First-principles data

ReTe2 [Pa-3] by r²SCAN => a 6.527 Å, theoretical density 10.54 g/cm^3, average distance from each atom to its closest neighbor 2.691 Å, min. internuclear distance 2.691 Å; vs measured: ReTe2 (orthorhombic, Pbca): density = 9.712 g/cm³ (X-ray density)
NbCuAl2 [P4/mmm], neutral missing Al atom, calculated in a cell of 32 atoms by r2SCAN+SOC => DOS within ~0.4 eV of E_F 0.336 states/eV per atom
TlSe-type In0.5Ga0.5Se [I4/mcm] by PBEsol+D3 => DOS within ~0.2 eV of E_F 0.115 states/eV per atom
BaNi2Si [P63/mmc], neutral Si vacancy, 32-atom cell by r²SCAN => average outward breathing displacement of the defect's nearest neighbours -0.021 Å, maximum atomic displacement in the host lattice 0.040 Å
(001) Ca2MnN3 surface [P-1], 5.8-Å-thick slab by GGA-PBEsol => E_vac − E_VBM 2.9 eV
CaIn3 [P63/mmc], Na replacing Ca, on 1 of 6 sublattice sites by GGA-PBEsol => DOS within ~0.4 eV of E_F 0.493 states/eV per atom
Ir2Si [Pnma], Pt substituting for Ir (site 1 of 2), 1 in 16 by optB88-vdW (remark: doubtful: it includes the strain energy of another functional's geometry) => substitutional energy 0.0 eV
Zr2TaNbTe8 [P-3m1], neutral Nb-on-Zr antisite, 36-atom cell by optB88-vdW => DOS within ~0.4 eV of E_F 0.549 states/eV per atom
β-Al2TiO5, Se replacing Al, on 1 of 12 sublattice sites by r2SCAN+rVV10 => total spin moment m_s of the cell 1 μB, maximum site-projected spin moment 0.344 μB
SnGeO3 [Cmcm] by MACE-MPA-0+D3(BJ) (machine-learned potential) => formation energy per atom -1.6 eV per atom
ordered Cd0.6Hg0.4Te [Cm], Sb replacing Te (site 2 of 5), on 1 of 15 sublattice sites by r²SCAN (remark: doubtful) => substitutional energy 1.5 eV
(100) MgNiIn surface [Pnma], 17.0-Å-thick slab by GGA-PBEsol => DOS within ~0.2 eV of E_F 0.554 states/eV per atom